Simulation summary

Within r²SCAN, In2AlP2As in P3m1 is found to have a volume of 24.7 Å³ per atom. Zr4Ti4CuAg3 in I4mm was studied in r2SCAN+SOC, where its formation energy equals -0.05 eV per atom.